Simulation summary

## GaAs in F-43m, ordered alloy with N on 1 of 8 As sites, neutral Ga8As7N cell of symmetry F-43m
r2SCAN meta-GGA results
mean lattice constant a (of the host's cell): 5.532 Å